compound, system, theory, remark, result
the reaction HfH(cyclo[CCHCHCHCH])CpCl* → HfHCpCl* + cyclo[CCHCHCHCH]* on Hf/N-terminated HfN(100), -, r2SCAN+rVV10//rev-vdW-DF2, the same calculation in rev-vdW-DF2 missed its lab check, transition-state energy relative to the adsorbed reactant 1.53 eV
m-O2Zr, "N_O–Cl_O, charge -1, spin 1/2, on the O site with 4 Zr at a mean 2.21 Å and the O site with 3 Zr at a mean 2.09 Å, about C1 symmetry, nucleus: Zr with 7 O at 2.06 to 2.28 Å, 3.11 Å from the atom with the most spin", HSE06, -, Voronoi spin population of the atom 0.174 electrons; integrated s spin density inside the atomic PAW sphere 0.013 electrons; spin-up minus spin-down p occupation in the atom's PAW sphere 0.001 electrons; d-projected spin magnetization within the atom's PAW sphere 0.120 electrons; f-projected spin magnetization within the atom's PAW sphere 0.001 electrons
diffusion of the interstitial F along the Σ5 (310)[001] symmetric tilt grain boundary in CsCl-type RuAl, -, RPBE, not checked against measurements, defect formation energy at the boundary minus that of the same defect in bulk RuAl -2.62 eV
adsorbate-free Ir(111), "band of the bend of IrH bonded to 9 Ir (the lower in wavenumber of 2 such; 3 modes per cell) at the reacting site after the step H2 → H* + H* (H2 dissociates at a bond to H), 1.0 nm² cell", rev-vdW-DF2, such values missed their lab check in r2SCAN+rVV10; the product may have lower forms, harmonic vibrational frequency (intensity-weighted average) 384 1/cm